First-principles data

Calculations on the band of the rock of CH3 bonded to N (the 2nd highest in wavenumber of 3 such; 2 modes per cell) at the reacting site before the step O-Hf(C5H5)(NMe2)2* → O-HfH(C5H5)(NMe2)* + MeN=CH2 (earlier: HfCp(NMe2)3 binds at O-H and loses NMe2 as HNMe2) on α-cristobalite SiO2(101) with 4.9 single silanols per nm² (1.6 nm² cell) with rev-vdW-DF2 (remark: not checked against measurements) yield an out-of-plane IR intensity per cell of 12 km/mol. With GGA-PBEsol, we obtain for the band of the N-C stretch of CH2 bonded to C and N (mixed with the rock of CH3 bonded to C; the lower in wavenumber of 2 such; 2 modes per cell) at the reacting site after the step Hf(NEtMe)4 → Hf(NEtMe)3* + NEtMe* on bare Si(100), with buckled dimers (p(2×2)) (1.2 nm² cell) (remark: not checked against measurements; the product may have lower forms) an out-of-plane IR intensity per cell of 4.4 km/mol.